DFT results

Crystal & Space group & Method & Calculated band gap [eV] & observed \\
\hline
K3Au3Sb2 & R-3m & HSE & 1.39 & - \\
MgNiCo2O6 & P-1 & HSE & 2.00 & - \\
SrNiS2 & P4/nmm & r²SCAN & 0.00 & - \\
Sb8Te9 & R-3m & HSE & 0.00 & - \\
LaTiSi2O7 & C2 & HSE & 3.24 & - \\
Ba3Sc2AmO9 & P-3m1 & HSE & 1.70 & - \\
RbNaSn2As2 & P3m1 & HSE & 0.81 & - \\
Ca2LaRuO6 & P-1 & HSE & 2.62 & - \\
Li5BSe4 & Pmmn & HSE & 3.60 & - \\
BaZn(TeO3)Cl2 & Pnma & r²SCAN & 4.29 & BaZn(TeO3)Cl2 (orthorhombic): optical gap = 4.48 eV \\
AgCrTiS4 & P2 & HSE & 1.17 & - \\
BiMgSc2O6 & R3 & r²SCAN & 0.52 & - \\